{"compound": "CH3CH2I* on Ru(0001) with C5H5 preadsorbed at 1.9 nm⁻²", "system": "1.59 nm² of surface per periodic cell", "method": "RPBE//rev-vdW-DF2", "remark": "the same calculation in rev-vdW-DF2 missed its lab check on clean surfaces", "adsorption energy E_ads (negative = bound) [eV]": -0.10}